Simulation summary

Mn$_{2}$Ti$_{3}$S$_{8}$ (C2/m, monoclinic); r2SCAN; bulk over shear modulus 1.89; longitudinal sound speed 5.39 km/s; transverse sound speed 3.01 km/s; mean sound speed 3.35 km/s; Debye temperature 373 K; minimum lattice thermal conductivity 0.89 W/(m K)
Ti$_{2}$Ni$_{2}$Pt (P4/mbm, tetragonal); r2SCAN; resistivity times mean free path along worst axis 26.6 ×10⁻¹⁶ Ω m²